Computed values

Compound  Case  Method  Intrinsic atomic orbital charge on La [e]  Intrinsic atomic orbital charge on the 1-hydroxyethane-1,1-diphosphonate ligand [e]  Mean intrinsic atomic orbital charge per water ligand [e]  Intrinsic atomic orbital charge on the most positive H [e]
aqueous species La(C2H4O7P2)(H2O)5⁻  distorted dodecahedral, singlet, ligand bound by 3 phosphoryl O, protonated at alcohol O; ligand, in any protonation state: 1-hydroxyethane-1,1-diphosphonate  ωB97M-V/SMD//B3LYP-D4 with no outer waters  1.70  -3.15  0.09  0.427